Simulation summary

formula; symmetry; theory; average DOS within approximately ±0.4 eV of the Fermi level [states/eV per atom]
W₂MoS₆O₃; No. 65; DFT (LDA); 0.318